PBEsol run on CrMnIrNi (No. 47) (remark: not the ground state; doubtful) finished: theoretical density = 12.92 g cm⁻³, mean nearest-neighbour distance = 2.507 Å, cell parameter a = 3.530 Å, b = 3.560 Å, c-axis length = 3.658 Å, mean Cr-site bond distance (CN = 12) = 2.534 Å
HSE06 run on cerous oxide (Ce2O3) (No. 164) finished: total magnetic moment per atom = 0.40 Bohr magnetons per atom